{"compound": "a-Ta2O5 slab with 4.7 surface OH per nm²", "system": "reaction Hacac → acac* + H* (by O-H scission; Hacac = acetylacetone (enol)), 1.27 nm² cell, gas at 10 Pa", "method": "transition-state theory on rev-vdW-DF2//r²SCAN+rVV10", "remark": "this method missed its lab check on sticking probabilities; one patch of a glass that a learned potential made; the product can fall back, so it assumes a further step that takes 1 s; the product is barely a minimum; the slab has a lower form; with estimated vibrations", "log10(net TOF / s⁻¹) at 150 °C, without competing reactions": -3.8, "log10(net TOF / s⁻¹) at 250 °C, without competing reactions": -6.0, "log10(net TOF / s⁻¹) at 350 °C, without competing reactions": -7.5, "log10(net TOF / s⁻¹) at 450 °C, without competing reactions": -8.5}
{"compound": "the gas-phase ion-pair formation e⁻ + ZnMe(OMe) → ZnMe⁺ + OCH3⁻ + e⁻", "method": "PBE0-D3(BJ)//ωB97X-D3(BJ)", "remark": "not checked against measurements", "thermochemical threshold Eth(0 K) [eV]": 9.43}
{"compound": "As2Se3", "space_group": "C2/m", "system": "aluminum replacing arsenic, on the 4i site with 6 Se neighbours at a mean 2.68 Å", "method": "r²SCAN+rVV10", "remark": "this charge state isn't settled", "nearest-neighbor Al-Se distance (charge state -2) [Å]": 2.50, "Al off-site displacement, q = -2 [Å]": 0.18}
{"compound": "Al2Cu", "space_group": "I4/mcm", "system": "H atoms randomly occupying interstitial sites, 11.9 per 100 lattice sites", "method": "DFT (PBEsol)", "atomic RMSD from ideal lattice sites [Å]": 0.17, "largest principal strain against the perfect crystal at equal volume (in any cell, uncertain by up to 2 points) [%]": 2.2, "average CN (interstitial–Al)": 2}
{"compound": "H2O2 adsorbate on the (101) surface of α-cristobalite SiO2 with a single silanol coverage of 4.9 per nm²", "system": "coverage 0.61 per nm², intact", "method": "r²SCAN+rVV10", "net QTAIM charge of the adsorbate [e]": 0.01, "adsorption-induced vacuum level shift [eV]": -0.35}
{"compound": "Ti5Si3", "space_group": "P6_3/mcm", "system": "aluminum replacing silicon", "method": "DFT (r2SCAN)", "Al magnetic moment [μB]": 0.0, "trace of the relaxation volume tensor [Å3]": 4.0, "shortest Al-Ti interatomic distance [Å]": 2.62, "shortest Al-Si interatomic distance [Å]": 2.93}
{"compound": "bond scission of adsorbed SiBr(CH3)3 that gives Si(CH3)3* and Br* on molybdenum (110)", "method": "harmonic transition-state theory on rev-vdW-DF2", "remark": "this method missed its lab check on barriers", "lg(k_fwd/s⁻¹) at 200 °C": 9.6, "lg(k_fwd/s⁻¹) at 300 °C": 10.1, "lg(k_fwd/s⁻¹) at 400 °C": 10.4, "log10 of the reverse rate constant in s⁻¹ at 300 °C, per site at unit coverages": -4.1, "common logarithm of the reaction probability per molecule striking the surface from the gas at 300 °C": 0.0}
{"compound": "gas-phase reaction CHCl3 → CHCl2 + Cl", "method": "a collision-limit estimate on r²SCAN-D4//PBE0-D3(BJ)", "remark": "not checked against measurements", "upper bound on log10(k∞/s⁻¹) at 200 °C": -14.7, "upper bound on log10(k∞/s⁻¹) at 300 °C": -9.1, "upper bound on log10(k∞/s⁻¹) at 400 °C": -5.1}
{"compound": "gas-phase dissociation TaCl4(NSi2H6)⁺ → TaCl4 + NSi2H6⁺ (rearranged)", "method": "ωB97M-V//ωB97X-D3(BJ)", "remark": "not checked against measurements", "ΔE of dissociation at 0 K [eV]": 0.20}
{"compound": "adsorbate-free Pt(111)", "system": "one impact of a neutral 6.8 eV Xe atom, incident at 45° from the normal, on a line that passes 1.37 Å from Pt at the top and 0.74 Å from Pt at the top, slab at 0 K", "method": "r²SCAN molecular dynamics", "remark": "one trajectory, not a mean", "end-of-run kinetic energy of the non-escaping atoms at t = 429 fs [eV]": 0.92, "ΔE_pot at end of run (429 fs) [eV]": 1.13, "dissipated energy E_diss from damping that mimics the surrounding solid (end of run, 429 fs) [eV]": 0.62}
{"compound": "phi-In2Ag", "system": "averaged over orientations, single crystal with fully diffuse surfaces", "method": "r²SCAN + a Boltzmann size-effect model", "remark": "not checked against measurements; its bulk resistivity comes from a calculation that missed its lab check", "295 K resistivity of a 5 nm-thick film [μΩ-cm]": 22.3, "295 K resistivity of a 10 nm-thick film [μΩ-cm]": 17.6, "295 K resistivity of a 20 nm-thick film [μΩ-cm]": 15.1, "295 K resistivity of a 50 nm-thick film [μΩ-cm]": 13.7}
{"compound": "wurtzite ZnO", "system": "carbon replacing zinc, charge +2, C relaxed off the site, no free-carrier scattering, 1e20 defects/cm³, averaged over directions", "method": "HSE06 (partly with r²SCAN force constants) + T-matrix and Boltzmann transport", "remark": "the same calculation in r2SCAN missed its lab check on dopants that give free carriers; the defect's scattering is probably a little low; rough, as an atom is too loosely held to be harmonic", "kL (T = 200 K) [W/(m K)]": 21.5, "kL (T = 400 K) [W/(m K)]": 13.8, "kL (T = 600 K) [W/(m K)]": 10.3}
{"compound": "amorphous oxide with a metal composition of In:Ga:Zn = 2:2:1", "system": "O atom (of a hydroxyl; neighbours Ga at 2.02 Å (which has 5 O), Zn at 2.07 Å (4 O), In at 2.48 Å (6 O); H at 0.979 Å; 0.98 Å from the defect) at interstitial H (charge +1; as a hydroxyl; nearest metals Ga at 2.5 Å, Zn at 2.6 Å, In at 2.8 Å, In at 2.8 Å and In at 3.0 Å)", "method": "r²SCAN ΔSCF", "remark": "a learned potential made the glass; without the cell's charged background, about 0.2 eV higher per unit of positive charge", "O 1s core-level shift (CLS) from the mean O binding energy in the pristine film [eV]": 1.70}
{"compound": "free pair of neutral iron and cobalt atoms", "system": "lowest electronic state found, relative to the separate atoms", "method": "scalar-relativistic Hartree-Fock", "remark": "not checked against measurements", "interaction energy at a separation of 1.2 Å [eV]": 32.65, "interaction energy at a separation of 1.3 Å [eV]": 23.50, "interaction energy at a separation of 1.4 Å [eV]": 16.66, "interaction energy at a separation of 1.5 Å [eV]": 11.79, "interaction energy at a separation of 1.6 Å [eV]": 8.461, "interaction energy at a separation of 1.8 Å [eV]": 4.705}
{"compound": "amorphous InGaZnO4 generated with a cooling rate of 3 K/ps", "system": "O atom (bonded to 1 In and 2 Ga; 1.77 Å from the defect) at interstitial H (charge +1; as a hydroxyl; nearest metals Zn at 2.3 Å, Ga at 2.4 Å, In at 2.5 Å, In at 2.8 Å and Zn at 3.0 Å)", "method": "DFT (r2SCAN)", "remark": "such values missed their lab check; a learned potential made the glass; includes a lasting rearrangement of the glass", "C_Q(¹⁷O) [MHz]": 4.82, "electric-field-gradient (EFG) asymmetry η": 0.37}
{"compound": "amorphous Al2O3 with 7.2 OH per nm²", "system": "reaction O-H* + RuCpEt(CO)2 → O-RuEt(CO)2* + CpH (RuCpEt(CO)2 = dicarbonyl(cyclopentadienyl)(ethyl)ruthenium), 1.11 nm² cell, gas at 10 Pa", "method": "transition-state theory on r²SCAN+rVV10", "remark": "this method missed its lab check on sticking probabilities; a higher saddle may lie on the way; one patch of a glass that a learned potential made; the slab has a lower form", "log10 kr (reverse reaction, kr in s⁻¹) at 250 °C": 8.4, "log10 of the reactive sticking coefficient at 250 °C": -8.4}
{"compound": "amorphous oxide with a metal composition of In:Ga:Zn = 4:2:3", "system": "O atom (neighbours Ga at 1.84 Å (which has 4 O), Zn at 1.91 Å (4 O), In at 2.16 Å (5 O); 3.35 Å from the defect) at interstitial H (charge -1; as H on metal; nearest metals In at 1.8 Å, Zn at 2.3 Å, In at 2.8 Å, Zn at 3.0 Å and Zn at 3.1 Å)", "method": "LAK on r²SCAN geometries", "remark": "such values missed their lab check; a learned potential made the glass; usually not the lowest form at this charge", "C_Q(¹⁷O) [MHz]": -3.17, "electric-field-gradient (EFG) asymmetry η": 0.46}
{"compound": "atomic Br adsorbed on Al-terminated γ-TiAl(110)", "system": "1.37 nm² cell", "method": "optB88-vdW//rev-vdW-DF2", "remark": "not checked against measurements", "mean formation energy per adsorbate at 0.7 per nm², against Br2(g) [eV]": -1.92, "mean formation energy per adsorbate at 2.9 per nm², against Br2(g) [eV]": -1.93}
{"compound": "α-AlF3(01-12), five-coordinated site", "system": "reaction Al* + 3 F* + 3 HCOOH(g) → Al vacancy + Al(HCOO)3(g) + 3 HF(g) at a top Al atom (originally bonded to 5 F), 1.92 nm² cell", "method": "RPBE//r²SCAN+rVV10", "remark": "r2SCAN+rVV10 missed its lab check on which materials etch", "overall reaction energy per atom removed [eV]": 3.61}
{"compound": "hydroxylated monoclinic HfO2(001), with 7.6 bridging OH per nm², after adsorbing 0.9 HCl per nm²", "system": "reaction HCl(g) → HCl(surface, split or whole), 1.05 nm² cell", "method": "RPBE//r²SCAN+rVV10", "remark": "not checked against measurements", "cumulative average reaction energy up to this coverage, starting from zero [eV]": -0.78}
{"compound": "a-Ga-Zn-O (cation ratio Ga:Zn = 1:1)", "system": "O atom (bonded to 2 Ga and 1 Zn; 3.29 Å from the defect) at an O vacancy holding one H (charge -1; as H on metal; the missing O was bonded to 1 Ga and 3 Zn; nearest metals Ga at 1.5 Å, Zn at 1.7 Å, Zn at 1.8 Å, Zn at 2.0 Å and Ga at 3.3 Å)", "method": "LAK on r²SCAN geometries", "remark": "such values missed their lab check; a learned potential made the glass; metals trap two of the electrons, and in HSE06 such forms are almost never as stable as charge +1", "C_Q(¹⁷O) [MHz]": 5.06}
{"compound": "a-Si3N4 with 4.3 NH2/nm² and 4.3 NH/nm²", "system": "etch step (*N)3Si(NH2) + HF(g) + H2O(g) → (*N)3SiF + H2O(g) + NH3(g) (HF replacing NH2, with H2O as the proton's relay), at the Si that starts bonded to N at 1.72, N at 1.75, N at 1.77 and N at 1.77 Å, whose 1.72 Å bond breaks, 1.16 nm² cell", "method": "r²SCAN+rVV10", "remark": "one patch of a glass that a learned potential made; one site of one small amorphous model; the surface is metastable, as it has a lower form", "vibrational zero-point term in the energy of co-adsorption of both unreacted molecules [eV]": 0.19}
{"compound": "β-MoSi2", "space_group": "P6222", "system": "Ge on Si's site", "method": "hybrid DFT (HSE06)", "remark": "this method missed its lab check", "only stable charge state q [e]": 0.00}
{"compound": "amorphous-phase ZrO2", "system": "one Ne atom, at one cell's bottleneck, centred 1.49 Å from the nearest atom of the undisturbed glass, closest contact Ne to O 2.19 Å", "method": "r²SCAN on r²SCAN+rVV10 geometries", "remark": "not checked against measurements; a learned potential made the glass; bonds of the glass change", "activation energy for permeation, from the gas phase to the top of the easiest path through the glass [eV]": 3.28, "diffusion barrier (highest point on the lowest-barrier path through the glass, relative to the lowest-energy site) [eV]": 2.90}